Crystal & Case & Theory & Remark & Result \\
\hline
the reaction N2O* → NO* + N* on Ru(0001) precovered with 1.3 dmpd per nm² & 1.59 nm² cell, dmpd: 2,4-dimethylpentadienyl & RPBE//rev-vdW-DF2 & - & activation energy from the adsorbed reactant 0.14 eV; activation barrier for the back reaction starting from separately adsorbed products 2.31 eV; transition-state energy relative to the gas-phase reactant -0.27 eV \\
*NH3 → *NH2 + *H on CH2CHCH2*-precovered Ir(111), 2.9 CH2CHCH2* nm⁻² & 1.03 nm² surface supercell & RPBE//rev-vdW-DF2 & the reactant is unbound in this method, so this means little & activation energy from the adsorbed reactant 1.06 eV \\
step 1,3-cyclohexadiene* → cyclo[CH2CHCHCHCHCH]* + H* on Mo(110) bearing a precoverage of 1.7 C6H6 per nm² & 1.75 nm² cell, chd: 1,3-cyclohexadiene & rev-vdW-DF2 & this method missed its lab check on clean surfaces' barriers & activation energy from the adsorbed reactant 0.23 eV \\
the reaction H2O* → OH* + H* on Rh(111) precovered with 1.9 (Cp) per nm² & 1.57 nm² cell & r²SCAN+rVV10//rev-vdW-DF2 & the same calculation in rev-vdW-DF2 missed its lab check on clean surfaces' barriers; the slab's lower magnetic state isn't used & activation energy from the adsorbed reactant 0.72 eV; activation barrier for the back reaction starting from separately adsorbed products 0.99 eV; transition-state energy relative to the gas-phase reactant 0.25 eV \\
SiHCl3* → SiHCl2* + Cl* on F-precovered, Si-terminated NbSi2(10-12) (16.3 F/nm²) & 1.53 nm² surface supercell & optB88-vdW//rev-vdW-DF2 & the same calculation in rev-vdW-DF2 missed its lab check on clean surfaces' barriers; the surface itself rearranges; the layer has a lower arrangement that the search missed; the barrier may be too high, as the path starts above the reactants' lowest state; the layer rearranges into a higher form than its reference, and a lower one may exist; may include a further rebuilding of the surface & activation energy from the adsorbed reactant 4.38 eV \\
reaction AlH2(EtCp)* → AlH2* + (EtCp)* on Al-terminated Ni2Al3(10-11) & - & RPBE//rev-vdW-DF2 & an adsorbate's ring lies on the surface, and has nearly left its metal; the top lies below the separated reactants or products & activation energy from the adsorbed reactant -0.10 eV \\
the reaction NHN* → NH* + N* on Pt(111) & - & r²SCAN+rVV10//rev-vdW-DF2 & the same calculation in rev-vdW-DF2 missed its lab check & activation energy from the adsorbed reactant 1.79 eV \\
reaction Co(CH2CHCH2)(CO)3* → Co(CH2CHCH)(CO)3* + H* on Si-terminated CoSi2(111) precovered with 8.1 H per nm² & 1.49 nm² surface supercell & optB88-vdW//rev-vdW-DF2 & the same calculation in rev-vdW-DF2 missed its lab check on clean surfaces' barriers; the layer has a lower arrangement that the search missed; the barrier may be far too high, as the path may not begin at the reactant's lowest pose & activation energy from the adsorbed reactant 1.14 eV \\
SiH3Cl* dissociation to SiH3* + Cl* on the Ru/Si termination of CsCl-type RuSi(110), Si-precovered at 14.4 nm⁻² & 0.97 nm² surface supercell & r²SCAN+rVV10//rev-vdW-DF2 & the same calculation in rev-vdW-DF2 missed its lab check on clean surfaces' barriers & activation energy from the adsorbed reactant 0.95 eV; transition-state energy relative to the gas-phase reactant 0.63 eV \\
W(C2H5)F* fragmentation step giving WF* + C2H5* on an W(110) slab & - & optB88-vdW//rev-vdW-DF2 & the same calculation in rev-vdW-DF2 missed its lab check & activation energy from the adsorbed reactant 0.72 eV \\
reaction Al(C2H5)(Cp)* → Al(C2H5)* + (Cp)* on Al/Cu-terminated θ-CuAl2(101) & - & rev-vdW-DF2 & this method missed its lab check & activation energy from the adsorbed reactant 0.19 eV \\